[HISS] diamond cubic silicon (Fd-3m, no. 227), Nb at a substitutional site, net spin 1 μB at charge 0 and 2 μB at charge -1: configuration-coordinate difference ΔQ between the q = 0 and q = -1 equilibrium geometries = 0.61 amu^½ Å, largest shift in atomic position between the relaxed 0 and -1 charge states = 0.03 Å
[DD-r²SCAN] β-silicon nitride, Re on the Si site, net spin 0 μB at charge -1 and 1 μB at charge -2, in a metastable form at charge -2 (remark: one charge is never the lowest (negative U)): configuration-coordinate difference ΔQ between the q = -1 and q = -2 equilibrium geometries = 3.49 amu^½ Å, largest shift in atomic position between the relaxed -1 and -2 charge states = 0.23 Å
[HISS] monoclinic hafnium oxide, Rh interstitial defect, net spin 1 μB at charge 0 and 0 μB at charge -1 (remark: one charge is never the lowest (negative U)): configuration-coordinate difference ΔQ between the q = 0 and q = -1 equilibrium geometries = 8.85 amu^½ Å, largest shift in atomic position between the relaxed 0 and -1 charge states = 0.76 Å
[r2SCAN] alpha-quartz silica (P3_221, no. 154), As on the Si site, net spin 0 μB at charge +1 and 1 μB at charge 0 (remark: one charge is never the lowest (negative U)): configuration-coordinate difference ΔQ between the q = +1 and q = 0 equilibrium geometries = 5.16 amu^½ Å, largest shift in atomic position between the relaxed +1 and 0 charge states = 0.56 Å
[HISS] monoclinic ZrO2 (P21/c), S on O's site, on the O site with 3 Zr neighbours at a mean 2.09 Å, net spin 1 μB at charge +1 and 0 μB at charge 0 (remark: it has rearranged away from the named sites; one charge is never the lowest (negative U)): configuration-coordinate difference ΔQ between the q = +1 and q = 0 equilibrium geometries = 2.88 amu^½ Å, largest shift in atomic position between the relaxed +1 and 0 charge states = 0.38 Å
[r2SCAN] α-alumina (R-3c, no. 167), Au interstitial defect, net spin 1 μB at charge +2 and 0 μB at charge +1 (remark: the same atoms are lower as another defect; it has rearranged away from the named sites): configuration-coordinate difference ΔQ between the q = +2 and q = +1 equilibrium geometries = 5.76 amu^½ Å, largest shift in atomic position between the relaxed +2 and +1 charge states = 0.39 Å
[DD-r²SCAN] ordered Hf0.5Zr0.5O2 (Pc, no. 7), Co on the Hf site, net spin 2 μB at charge +1 and 3 μB at charge 0, in a metastable form at charge 0 (remark: the same atoms are lower as another defect): configuration-coordinate difference ΔQ between the q = +1 and q = 0 equilibrium geometries = 3.54 amu^½ Å, largest shift in atomic position between the relaxed +1 and 0 charge states = 0.31 Å
[HISS] wurtzite ZnO (P63mc), Pd on Zn's site, net spin 2 μB at charge 0 and 1 μB at charge -1: configuration-coordinate difference ΔQ between the q = 0 and q = -1 equilibrium geometries = 3.59 amu^½ Å, largest shift in atomic position between the relaxed 0 and -1 charge states = 0.31 Å